## 4H-SiC in P6₃mc, Cl–B complex (Cl_{C}–B_{Si}), 4H polytype, charge +1, spin 1/2, on the hexagonal site of C and the quasi-cubic site of Si, about C1 symmetry, nucleus: Si with 3 C at 1.83 Å, 1 Cl at 2.48 Å and 3 Si at 2.64 Å, with the most spin
DFT-HSE06 results
remark: the isotropic part lacks core polarization
principal ²⁹Si hyperfine value (smallest in size): -55.9 MHz
principal ²⁹Si hyperfine value (middle in size): -56.0 MHz
principal ²⁹Si hyperfine value (largest in size): -195 MHz

## diamond cubic Si in Fd-3m, interstitial Ca, charge 0, spin 1, about C3v symmetry, nucleus: Si with 4 Si at 2.35 to 2.36 Å, 5.97 Å from the atom with the most spin, mean of 6 alike
DFT-HSE06 results
remark: probably depends on the cell's size; the isotropic part lacks core polarization
principal ²⁹Si hyperfine value (smallest in size): -10.1 MHz
principal ²⁹Si hyperfine value (middle in size): -10.2 MHz
principal ²⁹Si hyperfine value (largest in size): -10.8 MHz